Computed values

diamond cubic elemental silicon, Zr_i, charge +1, spin 3/2, about Td symmetry, nucleus: Si with 4 Si at 2.35 to 2.36 Å, 5.96 Å from the atom with the most spin, mean of 12 alike by DD-PBE0 on HSE06 geometries -> N↑ − N↓ in the atom's Voronoi cell 0.008 electrons